DFT results

Within DFT-r2SCAN, cubic Al2 Cu1 Fe1(331) surface (Fm-3m, cubic) is found to have a surface energy σ of 1.76 J m⁻². Within r2SCAN+rVV10, tetragonal As1 C1 Th2(213) surface (I-42d, tetragonal) is found to have a surface energy σ of 1.47 J m⁻². The (11-20) surface of Li3N (P63/m) was studied in DFT-r2SCAN, where its surface energy σ equals 0.65 J m⁻². monoclinic Cd2 F9 H6 N3 Zn4(012) surface (P2₁, monoclinic) was studied in DFT-r2SCAN (remark: perhaps lowered by a distortion), where its surface energy σ equals 0.42 J m⁻².